First-principles data

OH-terminated amorphous HfO2 (6.7 OH nm⁻²), H2O adsorbed on a full inhibitor layer of butanoic acid (bound by nPrCOOH + OH* → C4H7O2* + H2O; 5.0 per nm²), lateral cell area: 1.19 nm² / ωB97M-V//r2SCAN+rVV10 (remark: r2SCAN+rVV10 missed its lab check on layers' densities and losses; one patch of a glass that a learned potential made) / E_ads of the molecule (negative = bound) -0.86 eV